Within HSE06 hybrid DFT, the point defect Au_i in monoclinic YAl3N4 (Cm, no. 8) (ordered alloy) (remark: this charge state isn't settled) is found to have a distance from the Au atom to its nearest neighbour, N (charge +3) of 2.02 Å and a distance from the Au atom to its nearest neighbour, N (charge +1) of 1.95 Å.